DFT results

At the DFT (r2SCAN) level, an extra Br atom in amorphous Ru50Ta50 (in one cell, at the highest saddle of the easiest endless path, with nearby atoms Ru 2.36, Ru 2.42, Ta 2.54, Ta 2.54, Ta 2.61, Ta 2.64 Å away, without zero-point energy) (remark: not checked against measurements; for H in metallic glasses such barriers are mostly above the measured ones; a learned potential made the glass) shows an Ea,perm (per atom, vs. Br2 gas) of 4.52 eV.
According to PBEsol ΔSCF on r2SCAN+rVV10 geometries, a surface N atom (bonded to 3 Ti, and to W of the adsorbate; 0.3 Å above the adsorbate-free surface's top heavy atom) beside the adsorbed product of the step N-H* + WF6 → N-WF5* + HF on TiN(111) with NH adsorbed at 100% of the lattice positions that the next N atoms would occupy (surface coverage 1.08 nm⁻²) (remark: its lab check passed, but had no case like this; an idealized termination; the product may have lower forms) has a BE(N 1s) relative to the Fermi edge with single-line experimental calibration of 396.93 eV and a N 1s binding energy shift relative to the substrate peak of -0.50 eV.
At the LAK + Landauer transport level, Cu at the Σ3 (112)[1-10] symmetric tilt grain boundary in fcc Al (substituting for Al, 1.28 solute atoms per nm²) (remark: the same calculation in r2SCAN missed its lab check on pure metals' clean boundaries; the solute changed the boundary's structure; may not be converged) shows a ΔγGB (specific resistance change from the clean GB) of -0.032 fΩ m², a specific resistance of 0.319 fΩ m², a ⟨R⟩, average electron reflection probability of 30.7 % and a Landauer conductance per unit area of 0.9629 ×10¹⁵ S/m².
According to r2SCAN with semicore states, an O atom (bonded to 1 In and 3 Zn at 1.98 to 2.14 Å) in a-In–Ga–Zn–O with cation ratio In:Ga:Zn = 2:1:3 (no defects, quench #6) (remark: such values missed their lab check; a learned potential made the glass) has a ¹⁷O quadrupole coupling constant (C_Q) of 2.27 MHz.
According to RPBE//rev-vdW-DF2, scission of surface-bound CH3CCHCCH2 into surface-bound CH2CCHC and CH3 on the Co/Si termination of CoSi2(110) (remark: not checked against measurements) has an energy change of the surface reaction, each species adsorbed on its own of 0.89 eV.
According to PBE0-D3(BJ)//ωB97X-D3(BJ), the gas-phase proton-transfer reaction WO2(NH2)Cl + NH3 → WO2(NH2)2 + HCl (remark: the same calculation in ωB97M-V missed its lab check on activation energies; the saddle lies below the separated products) has a ΔH‡(298 K) relative to separated reactants on the singlet surface of 46.5 kJ mol⁻¹.
At the r2SCAN+rVV10 level, a surface O atom (bonded to H and Ta, and to Ti of the adsorbate; donating an H bond to O; 1.1 Å below the adsorbate-free surface's top heavy atom) beside the adsorbed product of the step O-H* + Ti(OiPr)4 → O-Ti(OiPr)3* + iPrOH on a-Ta2O5 (4.7 OH/nm²) (surface coverage 0.79 nm⁻²) (remark: one small patch, and a learned potential made the glass; the surface is metastable, as it has a lower form; the product may have lower forms) shows a bond distance R(O–H) of 0.98 angstrom, a bond distance R(O–Ta) of 2.06 angstrom, a r(O_surf–Ti_ads) of 2.15 angstrom and a donated H-bond length (H···O) of 2.09 angstrom.
At the r2SCAN+rVV10//rev-vdW-DF2 level, H2O on Ir(111) + 2.5 Me-amd/nm² precoverage (1.61 nm² cell, Me-amd: N,N'-dimethylacetamidinate) (remark: the same calculation in rev-vdW-DF2 missed its lab check on clean surfaces; the clean surface's cell may differ in width; it binds differently on the clean surface) shows a change in E_ads with respect to the pristine surface (positive = less strongly bound) of 0.08 eV.
At the LAK with a full core hole on r2SCAN geometries level, an O atom (neighbours In at 2.09 Å (which has 4 O), In at 2.15 Å (6 O), In at 2.16 Å (3 O); 2.3 Å from the defect) at an O vacancy (charge 0; the missing O was bonded to 2 In and 2 Zn; nearest metals In at 1.7 Å, Zn at 2.2 Å, In at 2.4 Å, Zn at 2.6 Å and Zn at 3.3 Å) in indium zinc oxide (amorphous, 2 In per 1 Zn) (1 eV smearing, energy calibration from the experimental ZnO peak position) (remark: not checked against measurements; a learned potential made the glass) shows an oxygen K-edge photoabsorption cross section at peak 1 of 3 of 1.08 Mb, an O K-edge XAS peak cross-section (peak 2 of 3) of 0.56 Mb and an O K-edge XANES peak cross-section (peak 3 of 3) of 0.50 Mb.
According to r2SCAN-D4//ωB97X-D3(BJ), the gas-phase reaction CpTa(CO)4 + HCl → TaCl(CO)4 + C5H6 (remark: the same calculation in ωB97M-V missed its lab check on transition metals' reaction enthalpies) has a ΔH of reaction at 298 K of 79.7 kJ mol⁻¹.
At the HISS level, a C dangling bond (backed by three Si, a C adatom over a second-layer C) with added NH2 near the interface of SiO2 on the polar faces of 4H-SiC (0.4 Å into the amorphous SiO2 from interface 1, the Si face, (0001), of 4H-SiC against SiO2) (remark: one site in one model; shallow levels aren't counted; a lower structure may be missing; the passivant also bonds to other atoms; the defect moves or rebonds away from this site; its depth differs with its charge) shows a q(EF = E_VBM), 4H-SiC of 2 e and a stable charge q for a Fermi energy at the 4H-SiC conduction-band edge of 0.00 e.
At the PBEsol on r2SCAN geometries level, the recoil ejection of Zn from the surface of (10-10) facet of wurtzite-structure ZnO, bare before replacement of O by 2 Cl at 1.5 nm⁻² (kick along the outward normal to Zn, 2 Zn-O and 2 Zn-Cl bonds to the surface, 2.85 Å below the highest atom, 1.34 nm² cell at 0 K) (remark: not checked against measurements) shows a single-point removal energy of neutral Zn with no geometry optimization of 6.76 eV.
At the transition-state theory on ωB97M-V//r2SCAN+rVV10 level, the reaction O-Sb(NMe2)2* + H → O-Sb(NMe2)(NMeCH2)* + H2 (hydrogen abstraction by a radical; following O-H* + Sb(NMe2)3 → O-Sb(NMe2)2* + HNMe2; the grafted Sb is bonded to one O of the surface) on SiO2(101) surface (α-cristobalite) bearing 4.9 OH/nm² as single silanols (surface supercell of 1.63 nm²) (remark: not checked against measurements) shows a log10 r (r in s⁻¹ per free site), from the gas phase at 1 Torr and 100 °C of 2.7, a log10 r (r in s⁻¹ per free site), from the gas phase at 1 Torr and 200 °C of 3.2, a log10 r (r in s⁻¹ per free site), from the gas phase at 1 Torr and 300 °C of 3.6 and a log10 r (r in s⁻¹ per free site), from the gas phase at 1 Torr and 400 °C of 3.8.
According to optB86b-vdW on r2SCAN geometries, a La substitutional in hexagonal rhenium (Re) (P6_3/mmc) (remark: not checked against measurements; may not be converged with the cell's size) has a La defect formation energy (reference: elemental bulk La) of 3.77 eV.
At the optB88-vdW//rev-vdW-DF2 level, *SiH3I → *SiH2I + *H on Mo5Si3(110) (Si-terminated) (remark: the same calculation in rev-vdW-DF2 missed its lab check; it probably has a faster way to split; no saddle, as the path falls straight to the products) shows a maximum energy along the proposed reaction path, relative to the adsorbed reactant of 0.12 eV and an apparent barrier along the proposed path, referenced to the gas-phase reactant of -1.18 eV.
According to rev-vdW-DF2, HCO adsorbed on Mo(110) with an I precoverage of 6.2 nm⁻² (A = 1.12 nm²) (remark: this method missed its lab check on clean surfaces) has a formation energy E_f with respect to gaseous CH4, H2O and H2 of 0.93 eV and a change in E_ads with respect to the pristine surface (positive = less strongly bound) of 0.74 eV.
At the rev-vdW-DF2 level, the band of the antisymmetric Mo-O stretch of O bonded to Ga and Mo (one mode per cell) at the reacting site after the step MoO2Cl2 → MoO2Cl* + Cl* on bare GaAs(110) (1.4 nm² cell) (remark: the product may have lower forms) shows a ν̃_harm of 816 cm⁻¹.
According to DFT (r2SCAN), a Zn atom (bonded to 4 O; 3.97 Å from the defect) at interstitial H (charge -1; as H on metal; nearest metals Zn at 1.7 Å, In at 1.9 Å, Zn at 2.2 Å, In at 2.5 Å and Zn at 2.9 Å) in indium zinc oxide (amorphous, 1 In per 3 Zn) (remark: such values missed their lab check; a learned potential made the glass; usually not the lowest form at this charge) has a QCC C_Q for Zn-67 of 26.0 MHz and a quadrupolar asymmetry of 0.34.
At the DFT (r2SCAN) level, solute Ta atoms in cubic Mo3Al intermetallic (Pm-3n) (rich limits from the elemental reference phases or the onset of spontaneous vacancy formation, neglecting secondary compound phases) (remark: this method missed its lab check; this route is in doubt) shows an equilibrium activation energy Q for diffusion via Mo vacancies in the Mo-rich limit, measured from its lowest-energy site of 6.91 eV and an equilibrium Ea for Mo-vacancy-assisted diffusion from the ground-state site, Al-rich of 6.57 eV.
According to hybrid DFT (HSE06), Hf on Al's site next to Si on Al's site in alpha-Al2O3 (R-3c) (charge -1, spin 1/2, about C3 symmetry, nucleus: Al with 6 O at 1.78 to 1.99 Å, 3.0 Å from the atom with the most spin, mean of 3 alike) (remark: this charge is never the stable one; the isotropic part lacks core polarization) has an isotropic ²⁷Al HFCC of 9.25 MHz and a ²⁷Al dipolar hyperfine coupling b (A∥ = a_iso + 2b) of 0.69 MHz.
At the r2SCAN+rVV10 level, a ferroelectric o-phase (Pca21) ZrO2 (001) layer between two grounded W (110) contacts (8 cation planes thick, bcc W strained to fit the film, abrupt single-domain model, polarization counted from cubic fluorite, with 1/2 F added for each outermost cation at its top interface, polarized away from the top interface, planes counted from the interface that the polarization points away from) (remark: not checked against measurements) shows a DOS at the Fermi level in cation layer 7 of 0.0076 per eV per cation and a DOS at the Fermi level in cation layer 8 of 0.19 per eV per cation.
At the HSE06+D3(BJ) level, a V_S–H pair near the amorphous HfO2/1L MoS2 heterointerface (at a depth of 1.5 Å in single-layer MoS2 from interface 1) (remark: one site in one model; the passivant doesn't stay bonded at the defect; a broken-symmetry spin state; its depth differs with its charge; this method missed its lab check) shows an energy separation from the monolayer MoS2 VBM up to the (0/-1) transition level of 1.75 eV.
According to HSE06-D3(BJ) on r2SCAN+rVV10 geometries, PtSSe(S-Pt-Se)/HfS2 in AbC BcA stacking, PtSSe on top and its atoms listed from the bottom (site order bottom to top, uppercase = anion, coherently strained layers) (remark: not checked against measurements; sensitive to the layer spacing, which this method didn't relax) has a total energy referenced to the AbC AbC stacking order of 36.88 meV per unit cell.
At the rev-vdW-DF2 level, the reaction HI* → H* + I* on Ru(0001) precovered with 1.9 (Cp) per nm² (A = 1.59 nm²) (remark: not checked against measurements) shows an energy change of the surface reaction, each species adsorbed on its own of -2.28 eV.
According to LC-ωPBE-D3(BJ)/SMD//B3LYP-D4, the aqueous cleavage of the Si-N bond of Si(OSi(OH)3)(OH)2-NHSiH3 (a cluster model of nitride with silica on it) by F⁻ with NH4⁺ (3 further explicit waters, etchant at 1 mol/L, its parts already together, associative path) (remark: this method missed its lab check; ωB97M-V's Si-N barriers are far below those from measured etch rates) has a Gibbs energy of activation at 25 °C taken as the largest increase from the reactants or any preceding minimum of 48.2 kJ mol⁻¹ and a log10 of the pseudo-first-order Eyring rate constant per bond in s⁻¹ at 25 °C and 1 mol/L preassociated etchant of 4.3.
At the HISS level, an unsaturated bond on a Si atom bonded to three other Si atoms, close to the interface of HfO2 on Si(001) (0.7 Å into the Si from interface 2, the lower (001) face of Si against HfO2, total charge 0, reaction: Si-H + H2O → Si-OH + H2) (remark: one path at one site in one model; an end point may not be fully relaxed; more than one step, with one saddle converged; the path dips below its end; not checked against measurements) shows a reverse reaction barrier of 1.62 eV.
At the RPBE on r2SCAN geometries level, vacancy-mediated migration of In in trigonal divanadium nitride (V2N) (P-31m) (replacing vanadium, with a vanadium-site vacancy as its partner) (remark: not checked against measurements; the host rearranges differently round the pair and the lone vacancy) shows a vacancy–solute binding energy, positive for attraction of 0.85 eV.
According to HSE06 (partly with r2SCAN force constants) + T-matrix and Boltzmann transport, Mg on C's site in C (Fd-3m) (neutral, 2 unpaired electrons) (remark: the same calculation in r2SCAN missed its lab check; leaves out scattering by the defect's spin or reorientation; rough, as its spin state depends on the k-points; rough, as a distortion around the defect is nearly unstable) has a defect concentration for a 10% reduction in lattice thermal conductivity at 300 K of 4.4e+17 cm⁻³ and a defect concentration for a 50% reduction in lattice thermal conductivity at 300 K of 7.5e+18 cm⁻³.
At the harmonic transition-state theory on RPBE//rev-vdW-DF2 level, the reaction cyclo[CH2CH2CH2CH2CH2]* → cyclo[CH2CH2CH2CH2CH]* + H* on Al-terminated D023-ZrAl3(110) (remark: the reactant is unbound in this method, so this means little) shows a log10 k_fwd (s⁻¹) at 200 °C of -1.9, a log10 k_fwd (s⁻¹) at 300 °C of 0.5 and a log10 k_fwd (s⁻¹) at 400 °C of 2.2.
At the TASK on r2SCAN geometries level, cubic BN (F-43m) with a 1.56% Sn fraction on the B sublattice (1.3×10²¹ cm⁻³) (neutral dopants arranged periodically, fixed undoped r2SCAN cell, without spin-orbit interaction) (remark: not checked against measurements) shows a number of free electrons donated by each dopant atom of 1.
According to PBE0-D3(BJ)/SMD//B3LYP-D4, aqueous Si-O scission with H2PO4⁻ as the etching species (Si(OSiH3)(OH)F-OSiH3 cluster for SiO2) (explicit solvation by 3 further H2O, 1 mol dm⁻³ etchant, by an associative mechanism) (remark: this method missed its lab check; the change with temperature is unreliable) has a log10 of the Eyring rate constant per bond (s⁻¹) at 80 °C and 1 M etchant of 6.0 and a log10 of the Eyring rate constant per bond (s⁻¹) at 160 °C and 1 M etchant of 5.3.
According to DFT (r2SCAN), a Ga atom (bonded to 5 O; 3.73 Å from the defect) at an O vacancy with one H 4.0 Å away (charge -1; as H on metal; the missing O was bonded to 2 Ga and 2 Zn; the metals nearest to the vacant site are Ga at 1.3 Å, Zn at 1.8 Å, Zn at 2.0 Å, Zn at 3.1 Å and Ga at 3.6 Å) in amorphous In-Ga-Zn oxide (In:Ga:Zn = 1:3:6) (remark: such values missed their lab check; a learned potential made the glass; metals trap two of the electrons, and in HSE06 such forms are almost never as stable as charge +1; includes a lasting rearrangement of the glass) has a ⁷¹Ga quadrupolar coupling constant C_Q of 8.3 MHz and a quadrupolar asymmetry of 0.61.